First-principles data

According to r²SCAN+rVV10 shifted to the HSE06 gap, C$_{20}$H$_{16}$N$_{14}$Ni [P-1, #2] has a refractive index n (λ → ∞) of 1.76, an electronic part of the relative permittivity (ε$_{el}$) of 3.10, a refractive index at 589 nm of 1.80, a long-wavelength birefringence of 0.110, a birefringence Δn at 589 nm of 0.113 and a constringence of 30.